Formula & Symmetry & Method & Remark & Energy of mixing from CsPbI3 and CsPbCl3 in the Pnma structure [meV/atom] \\
\hline
Cs4Pb4I7Cl5 & Pm, No. 6 & r2SCAN+D3(BJ) & doubtful: it includes the strain energy of another functional's geometry & 32.17 \\